Computed values

ZrTiVO<sub>6</sub> in Ama2
functional: r2SCAN+U
formation energy: -3.11 eV per atom

MnCo<sub>7</sub>Al<sub>6</sub> in R-3
functional: r²SCAN
formation energy: -0.47 eV per atom

calcite CaCO3 in R-3c
functional: r²SCAN
formation energy: -2.43 eV per atom
lab value: formation enthalpy = -1206.9 kJ/mol, or -2.5018 eV/atom (calcite, 298 K)

NaCr<sub>4</sub>N<sub>4</sub> in I4/m
functional: r²SCAN
formation energy: -0.57 eV per atom

Nb<sub>3</sub>Fe<sub>2</sub>CoC in Fd-3m
functional: r²SCAN
formation energy: -0.27 eV per atom

MgVCrCuZnSn in P4/mmm
functional: r²SCAN
formation energy: 0.01 eV per atom

La<sub>3</sub>Ga<sub>2</sub>P in Cmmm
functional: SCAN
formation energy: -1.02 eV per atom

Mo2SeS3 in P3m1
functional: r2SCAN+rVV10
formation energy: -0.93 eV per atom

CaIr<sub>3</sub> in P3m1
functional: r²SCAN
formation energy: -0.37 eV per atom

La<sub>2</sub>Yb<sub>2</sub>Te<sub>5</sub> in P2<sub>1</sub>/m
functional: r2SCAN+rVV10
formation energy: -1.82 eV per atom

Sc2ZrO5 in P21/c
functional: r²SCAN
formation energy: -3.79 eV per atom

thulium sesquisulfide in P6<sub>3</sub>/mcm
functional: r2SCANh
formation energy: -2.32 eV per atom

TaSe in C2/m
functional: r2SCAN+rVV10
formation energy: -0.65 eV per atom

Mo<sub>5</sub>O<sub>12</sub> in Pbcn
functional: HSE06
formation energy: -1.93 eV per atom

Cr4Ti5Si3O20 in P1
functional: r2SCAN+U
formation energy: -2.90 eV per atom

TaNb3Mn8AlSn3 in Pm-3m
functional: r²SCAN
formation energy: -0.13 eV per atom

Mn<sub>7</sub>ScS<sub>8</sub> in Fm-3m
functional: r²SCAN
formation energy: -1.19 eV per atom

SrY<sub>2</sub>BiSe<sub>6</sub> in P2/m
functional: r²SCAN
formation energy: -1.61 eV per atom

VMo<sub>2</sub>O<sub>5</sub> in Cc
functional: r2SCAN+U
formation energy: -2.12 eV per atom

CrNi<sub>2</sub>Ga<sub>2</sub> in C2/m
functional: r²SCAN
formation energy: -0.30 eV per atom

Cu<sub>5</sub>FeIn<sub>6</sub>O<sub>13</sub> in P-6m2
functional: r2SCAN+U
formation energy: -1.50 eV per atom

Sn<sub>2</sub>MoO<sub>7</sub> in P2<sub>1</sub>/c
functional: r2SCAN+rVV10
formation energy: -1.98 eV per atom

Mn<sub>3</sub>SiSe<sub>5</sub> in P222<sub>1</sub>
functional: r2SCAN+rVV10
formation energy: -0.77 eV per atom

HfCo<sub>3</sub>B<sub>2</sub> in P6/mmm
functional: r²SCAN
formation energy: -0.49 eV per atom